Simulation summary

[AFQMC on cohesion (with the RPA's size correction)] orthorhombic Al2Ru in Fddd: E_coh (AFQMC) = 5.45 eV/atom, relative correlation contribution to the cohesive energy = 68 %
[AFQMC on cohesion (with the RPA's size correction)] orthorhombic barium zinc fluoride (BaZnF4) in Cmc21: E_coh (AFQMC) = 4.511 eV/atom, relative correlation contribution to the cohesive energy = 26 %
[AFQMC on cohesion (with the RPA's size correction)] SiF4 in I-43m: E_coh (AFQMC) = 5.05 eV/atom, relative correlation contribution to the cohesive energy = 26.5 %
[AFQMC on cohesion (with the RPA's size correction)] NaCl-type magnesium selenide: E_coh (AFQMC) = 3.59 eV/atom, relative correlation contribution to the cohesive energy = 34 %; vs lab value: MgSe (phase not stated): cohesive energy 662 kJ/mol (heats of formation)
[AFQMC on cohesion (with the RPA's size correction)] rhombohedral AlCdSbTe in R3m: E_coh (AFQMC) = 2.88 eV/atom, relative correlation contribution to the cohesive energy = 47 %
[AFQMC on cohesion (with the RPA's size correction)] hexagonal Be3BaO4 in P-62c: E_coh (AFQMC) = 5.928 eV/atom, relative correlation contribution to the cohesive energy = 27 %
[AFQMC on cohesion (with the RPA's size correction)] chalcopyrite zinc silicon diarsenide: E_coh (AFQMC) = 3.271 eV/atom, relative correlation contribution to the cohesive energy = 51 %
[AFQMC on cohesion (with the RPA's size correction)] chalcopyrite lithium gallium ditelluride: E_coh (AFQMC) = 3.07 eV/atom, relative correlation contribution to the cohesive energy = 40.4 %
[AFQMC on cohesion (with the RPA's size correction)] MgAl2Se4 in I-4: E_coh (AFQMC) = 3.94 eV/atom, relative correlation contribution to the cohesive energy = 33.9 %
[AFQMC on cohesion (with the RPA's size correction)] monoclinic GaZnAgS3 in Cm: E_coh (AFQMC) = 3.47 eV/atom, relative correlation contribution to the cohesive energy = 41.1 %
[AFQMC on cohesion (with the RPA's size correction)] tetragonal Ga2SiTe in I-42d: E_coh (AFQMC) = 3.44 eV/atom, relative correlation contribution to the cohesive energy = 45 %
[AFQMC on cohesion (with the RPA's size correction)] trigonal LiAsTeO6 in P-31c: E_coh (AFQMC) = 4.02 eV/atom, relative correlation contribution to the cohesive energy = 59 %